Formula	Symmetry	System	Theory	Remark	Result
orthorhombic In1 N3 Sc2	Pmmn	-	r²SCAN	-	computed minimum direct band gap 1.417 eV
monoclinic Ba1 Br2 H4 O2	C2/c	neutral Vac_O, 36-atom cell	HSE06	-	computed width of the largest electronic gap close to E_F 5.750 eV; computed E_LUMO − E_HOMO 5.750 eV
tetragonal N3 Y1 Zr2	I4/mmm	O_N (next to 1 Y and 5 Zr), 1 in 15	HSE06	doubtful	substitution energy E_sub -1.7 eV
tetragonal Co3 Rh1	P4/mmm	-	GGA-PBEsol	-	magnetic moment 1.4 μB per atom
trigonal Au6 Ge3 Sr2	P31m	neutral Vac_Au (3-fold site), 33-atom cell	r²SCAN+SOC	-	density of states N(E) averaged over approximately E_F ± 0.4 eV 0.391 states/eV per atom
trigonal Ni1 Se2	P-3m1	2D sheet, 1 layer	optB86b-vdW	-	energy of cleavage 0.7 J/m²
hexagonal In2 N4 Nb1 Ta1	P-6m2	neutral In_Nb, 32-atom cell	r²SCAN	-	mean radial displacement of the defect's first coordination shell (positive outward) 0.077 Å; maximum displacement of a host atom from its unrelaxed position 0.078 Å
MnNi5AlGa	Fmm2	-	GGA-PBEsol	-	volume 11 Å3/atom
VPt2Se4Te2	C2/m	neutral Te vacancy, 27-atom cell	HSE12	-	net μ_spin per cell 6.029 Bohr magnetons; largest on-site spin moment 1.974 Bohr magnetons
tetragonal Fe4 Hf5 Nb1(101) slab	P4/mmm	6.1 Å film	N12	doubtful: it includes the strain energy of another functional's geometry	E_surf 2.7 J/m²
Fe7Rh	Im-3m	Ru substituting for Rh, 1 in 4	GGA-PBEsol	-	density of states N(E) averaged over approximately E_F ± 0.4 eV 0.903 states/eV per atom; spin polarization near E_F 22.15 %; net μ_spin per cell 70.28 Bohr magnetons; largest on-site spin moment 2.519 Bohr magnetons
rhombohedral Sb4 Te3	R-3m	P_Te (3-fold site), 1 in 12	r²SCAN	-	substitution energy E_sub 0.6 eV